{"compound": "MgNa₄Si₂Se₆", "space_group": "C2, #5", "method": "DFT (r2SCAN)", "remark": "signs depend on the cell's orientation", "piezoelectric strain coefficient (d34) [pC/N]": 1.8, "piezoelectric strain coefficient (d36) [pC/N]": -1.6}
{"compound": "CdAg₂SiTe₃Se", "space_group": "Cm, #8", "method": "r2SCAN+rVV10 and r2SCAN", "remark": "signs depend on the cell's orientation", "piezoelectric strain coefficient (d31) [pC/N]": -2.8, "piezoelectric strain coefficient (d32) [pC/N]": 3.1, "piezoelectric strain coefficient (d33) [pC/N]": -0.9, "piezoelectric strain coefficient (d35) [pC/N]": 0.6}
{"compound": "Cu2In2TeS3", "space_group": "C2", "method": "DFT (r2SCAN)", "remark": "signs depend on the cell's orientation", "piezoelectric strain coefficient (d14) [pC/N]": -4.5, "piezoelectric strain coefficient (d16) [pC/N]": 4.0, "piezoelectric strain coefficient (d21) [pC/N]": 1.7, "piezoelectric strain coefficient (d22) [pC/N]": 0.2, "piezoelectric strain coefficient (d23) [pC/N]": -1.3, "piezoelectric strain coefficient (d25) [pC/N]": -3.0}
{"compound": "Cu₂GeO₃", "space_group": "Cc, #9", "method": "DFT (r2SCAN)", "remark": "signs depend on the cell's orientation", "piezoelectric strain coefficient (d31) [pC/N]": -3.6, "piezoelectric strain coefficient (d32) [pC/N]": 1.3, "piezoelectric strain coefficient (d33) [pC/N]": 2.5, "piezoelectric strain coefficient (d35) [pC/N]": 7.5}
{"compound": "TiYSi₂O₇", "space_group": "C2, #5", "method": "r2SCAN+U and HSE06", "remark": "signs depend on the cell's orientation", "piezoelectric strain coefficient (d14) [pC/N]": 4.6, "piezoelectric strain coefficient (d16) [pC/N]": 1.5, "piezoelectric strain coefficient (d21) [pC/N]": 0.1, "piezoelectric strain coefficient (d22) [pC/N]": -2.1, "piezoelectric strain coefficient (d23) [pC/N]": -0.8, "piezoelectric strain coefficient (d25) [pC/N]": 4.2}
{"compound": "Zn₄CdTe₄S", "space_group": "Imm2, #44", "method": "r2SCAN+rVV10 and r2SCAN", "remark": "signs depend on the cell's orientation", "piezoelectric strain coefficient (d15) [pC/N]": -0.5, "piezoelectric strain coefficient (d24) [pC/N]": 0.8, "piezoelectric strain coefficient (d31) [pC/N]": -0.4, "piezoelectric strain coefficient (d32) [pC/N]": 0.1, "piezoelectric strain coefficient (d33) [pC/N]": 0.6}
{"compound": "ZrHfBa₂N₄", "space_group": "P4mm, #99", "method": "DFT (r2SCAN)", "remark": "signs depend on the cell's orientation", "piezoelectric strain coefficient (d15) [pC/N]": 1.0, "piezoelectric strain coefficient (d31) [pC/N]": 0.0, "piezoelectric strain coefficient (d33) [pC/N]": 1.1}
{"compound": "GaPOS3", "space_group": "P1", "method": "DFT (r2SCAN)", "remark": "signs depend on the cell's orientation", "piezoelectric strain coefficient (d21) [pC/N]": -1.8, "piezoelectric strain coefficient (d22) [pC/N]": 0.2, "piezoelectric strain coefficient (d23) [pC/N]": 1.2, "piezoelectric strain coefficient (d24) [pC/N]": -1.8, "piezoelectric strain coefficient (d25) [pC/N]": 1.1, "piezoelectric strain coefficient (d26) [pC/N]": 2.0}
{"compound": "CuPt-ordered GaInP₂", "space_group": "R3m, #160", "method": "DFT (r2SCAN)", "remark": "signs depend on the cell's orientation", "piezoelectric strain coefficient (d15) [pC/N]": 0.3, "piezoelectric strain coefficient (d22) [pC/N]": 1.0, "piezoelectric strain coefficient (d31) [pC/N]": 0.3, "piezoelectric strain coefficient (d33) [pC/N]": -0.7}
{"compound": "WZn₂MgN₄", "space_group": "I4̄2m, #121", "method": "DFT (r2SCAN)", "remark": "signs depend on the cell's orientation", "piezoelectric strain coefficient (d14) [pC/N]": -2.7, "piezoelectric strain coefficient (d36) [pC/N]": -5.6}
{"compound": "Ga₇S₁₀", "space_group": "R32, #155", "method": "DFT (r2SCAN)", "remark": "signs depend on the cell's orientation", "piezoelectric strain coefficient (d11) [pC/N]": -1.4, "piezoelectric strain coefficient (d14) [pC/N]": 2.1}
{"compound": "lacunar spinel GeV₄S₈", "method": "r2SCAN+U and PBEsol+U", "remark": "signs depend on the cell's orientation", "piezoelectric strain coefficient (d14) [pC/N]": -3.3, "piezoelectric strain coefficient (d16) [pC/N]": -0.9, "piezoelectric strain coefficient (d21) [pC/N]": -1.7, "piezoelectric strain coefficient (d22) [pC/N]": 0.7, "piezoelectric strain coefficient (d23) [pC/N]": 0.9, "piezoelectric strain coefficient (d25) [pC/N]": -3.6}
{"compound": "MnSc2Se2S2", "space_group": "Cm", "method": "r2SCAN and PBEsol+U", "remark": "signs depend on the cell's orientation", "piezoelectric strain coefficient (d31) [pC/N]": 0.9, "piezoelectric strain coefficient (d32) [pC/N]": 1.2, "piezoelectric strain coefficient (d33) [pC/N]": -1.3, "piezoelectric strain coefficient (d35) [pC/N]": -2.6}
{"compound": "WTe₃O₁₂", "space_group": "P2, #3", "method": "DFT (r2SCAN)", "remark": "signs depend on the cell's orientation", "piezoelectric strain coefficient (d34) [pC/N]": -1.7, "piezoelectric strain coefficient (d36) [pC/N]": 1.4}
{"compound": "Ga₂Mg₂SrN₄", "space_group": "Cm, #8", "method": "DFT (r2SCAN)", "remark": "signs depend on the cell's orientation", "piezoelectric strain coefficient (d11) [pC/N]": -4.0, "piezoelectric strain coefficient (d12) [pC/N]": 0.7, "piezoelectric strain coefficient (d13) [pC/N]": 2.0, "piezoelectric strain coefficient (d15) [pC/N]": -1.7, "piezoelectric strain coefficient (d24) [pC/N]": -0.2, "piezoelectric strain coefficient (d26) [pC/N]": -2.4}
{"compound": "RuSeS", "space_group": "P213", "method": "DFT (r2SCAN)", "remark": "signs depend on the cell's orientation", "piezoelectric strain coefficient (d14) [pC/N]": 0.4}